Simulation summary

Calculations on Ag3Cl4K [I-42m] with r2SCAN+rVV10 yield an average atomic basin volume of potassium from Bader analysis of 19.4 Å³, an average atomic basin volume of silver from Bader analysis of 21.5 Å³ and an average atomic basin volume of chlorine from Bader analysis of 26.3 Å³.
Calculations on Al3FeNi6 [P2_1/m] with r2SCAN meta-GGA yield a saturation magnetic polarisation J_s of 0.47 T and a spin polarisation at the Fermi level of -27 %.
With r2SCAN meta-GGA, we obtain for GaSe5Y6 [C2/m] a worst-axis ρ_0λ of 20.8 ×10⁻¹⁶ Ω m².
Calculations on CsNpVO6 [Imma] with r2SCAN meta-GGA yield a convex hull distance ΔE_hull of 71 meV/atom, an atomization energy per atom of 5.64 eV per atom, a mass density of 6.05 g cm⁻³ and a formation energy E_f calculated with spin–orbit coupling (SOC) of -2.704 eV per atom.
Calculations on As2Ca6Pt [P-62m] with r2SCAN+rVV10 yield a Ca 3d partial density of states at the Fermi level per eV per Ca atom of 0.32, a Pt 5d partial density of states at the Fermi level per eV per Pt atom of 0.047, an As 4s partial density of states at the Fermi level per eV per As atom of 0.008 and an As 4p partial density of states at the Fermi level per eV per As atom of 0.14.
With r2SCAN meta-GGA, we obtain for CoGa2La6 [P-62m] an unscreened free-carrier plasma energy ħω_p of 2.41 eV, a lowest principal unscreened plasma frequency of 1.99 eV, an energy of the lowest-lying plasmon of 10.82 eV, a plasmonic figure of merit −ε′/ε″ at 633 nm of 0.35, an opaque-surface solar absorptance α_sol of 33 % and a daylight transmission at 10 nm thickness of 20 %.
Calculations on AsCTaTi [P-6m2] with r2SCAN meta-GGA yield an intraband plasma frequency of 2.41 eV, an rms Fermi velocity ⟨v_F²⟩^(1/2) of 3.84 ×10⁵ m/s, a bulk resistivity × electron mean free path of 38.2 ×10⁻¹⁶ Ω m², a smallest principal plasma frequency of 2.26 eV, a Drude plasma energy (maximum over directions) of 2.49 eV and a ρ_0λ along the best axis of 35.5 ×10⁻¹⁶ Ω m².
Calculations on Ti4RhC2Se [P-6m2] with r2SCAN meta-GGA yield an occupation n_4p per Se atom of 4.5 and an E_F-referenced center of mass of the occupied Se 4p partial DOS of -4.85 eV.